Within r2SCAN+D3(BJ), a 2D sheet of 1T-titanium diselenide (space group P-3m1) (2 layers) is found to have a mean distance to the closest neighbouring atom of 2.548 Å, a height difference Δz between the highest and lowest atoms of 9.144 Å and an average layer-to-layer distance of 6.090 Å.

Within DFT-LDA, NbS₂ScSe₂ (space group P3m1) is found to have a ΔEf of -1.26 eV/atom.

NbSe₂Te₂W (space group P3m1) was studied in rev-vdW-DF2, where its density of electronic states g(E) within roughly 0.4 eV on either side of the Fermi level equals 0.467 states/eV per atom.

Within r2SCAN meta-GGA, MgO (magnesium oxide) is found to have a computed energy band gap of 5.62 eV. As measured, it has a band gap of 7.8 eV (direct).

Within DFT (PBEsol), a C-on-N substitution (site 1 of 3) in HfN₃TiZr (space group Imm2) (16.7% C) is found to have a density of electronic states g(E) within roughly 0.4 eV on either side of the Fermi level of 0.330 states/eV per atom.

Within DFT (PBEsol), a neutral Zr-on-Ti antisite defect in ordered Zr₀.₅Ti₀.₅N (space group P4/mmm) (32-atom cell, from the pure elements) is found to have a formation enthalpy of -0.25 eV.

Within DFT (PBEsol), Si₂TaTi(11-20) surface (space group R-3m) (3.6 Å film) is found to have a work function Φ of 4.44 eV.

Mg2Cd3HgTe6 (space group C2) was studied in PBE+D3(BJ) (remark: doubtful: it includes the strain energy of another functional's geometry), where its ΔH_mix relative to MgHg₂Te₃ (I-4m2) and MgCd₂Te₃ (I-4m2) equals 0.873 meV per atom.

The (100) surface of Cs2S3 (space group Cmc21) (15.1 Å film) was studied in r2SCAN meta-GGA, where its EA equals 2.52 eV.

ordered Na₀.₇₅Li₀.₂₅H (space group Pm-3m) was studied in r2SCAN+D4, where its mean atomic volume equals 12.4 A^3/atom.

Within DFT (PBEsol), ordered CuI₀.₅Br₀.₅ (space group P-4m2) is found to have a calculated density of 5.809 g cm⁻³, a mean distance to the closest neighbouring atom of 2.472 Å, an average distance between I and its 4 nearest neighbours of 2.539 Å and an average distance between Br and its 4 nearest neighbours of 2.449 Å.

Within DFT (PBEsol), a film with its surfaces parallel to the (10-10) planes of ZnSe (zinc selenide) (about 10 Å thick, with Te for the outermost Se) is found to have a mean distance to the closest neighbouring atom of 2.440 Å, a height difference Δz between the highest and lowest atoms of 9.071 Å and a first-neighbor distance from a substitutional site to the film's host atoms of 2.496 Å.

A neutral Pd-on-Ti antisite defect in PdSi₂Ti (space group Pmn2₁) (32-atom cell, from the pure elements) was studied in PET-OMAD-S (machine-learned potential), where its formation enthalpy equals 1.18 eV.

A Sb-on-Zr substitution in ordered Hf₀.₅Zr₀.₅S₂ (space group P2₁/m) (1 in 4) was studied in DFT (PBEsol), where its energy of substitution equals 4.82 eV.

Within DFT (PBE), the (100) surface of YSc5N6 (space group C2/m) (14.6 Å film) is found to have a mean distance to the closest neighbouring atom of 2.167 Å, a z_max − z_min of the slab's atomic positions of 13.05 Å and a shortest interatomic distance of 1.993 Å.

Within PBE+rVV10L, CGeSi₂ (space group Cm) is found to have a density of electronic states g(E) within roughly 0.4 eV on either side of the Fermi level of 0.136 states/eV per atom.

Within DFT (PBE), FeCoPt2 (space group Pmmm) is found to have a cell parameter a of 2.678 Å, a lattice parameter b of 3.687 Å, a cell length c of 5.354 Å, a calculated density of 15.86 g cm⁻³, a mean distance to the closest neighbouring atom of 2.640 Å and a shortest interatomic distance of 2.637 Å.

Within r2SCAN+rVV10, glaserite-type K3NaSe2O8 (space group P-3m1) is found to have a ΔEf of -1.59 eV/atom.

A vanadium-on-Ti substitution (next to 3 S and 3 Se) in S₂SeTi₃ (space group P-6m2) (16.7% V) was studied in AM05, where its density of electronic states g(E) within roughly 0.4 eV on either side of the Fermi level equals 0.451 states/eV per atom.

Within DFT-LDA, a neutral Ge-on-Si antisite (site 2 of 2) in Sn3Si4Ge7 (space group I-4m2) (28-atom cell, from the pure elements) (remark: doubtful: it includes the strain energy of another functional's geometry) is found to have a formation enthalpy of -0.18 eV.

ordered In₀.₇₅Ga₀.₂₅Se₀.₅S₀.₅ (space group P3m1) was studied in PET-OMat-S+D3(BJ) (machine-learned potential), where its VRH shear modulus G equals 15.86 GPa, its VRH-averaged elastic modulus E equals 40.51 GPa, its elastic constant C11 equals 74.04 GPa, its elastic constant C12 equals 23.61 GPa, its elastic constant C13 equals 12.51 GPa and its elastic constant C33 equals 41.80 GPa.

Within rSCAN, GaInS₃(010) surface (space group Cc) (13.3 Å film) is found to have an E_vac − E_VBM of 6.27 eV.

Within SevenNet-0 (machine-learned potential), As₂BaCu₂ (space group I4/mmm) is found to have a mean atomic volume of 20.9 A^3/atom.

The (11-20) surface of GaAlP2 (space group R3m) (7.7 Å film) was studied in RPBE (remark: doubtful: it includes the strain energy of another functional's geometry), where its surface formation energy equals 0.69 J m⁻².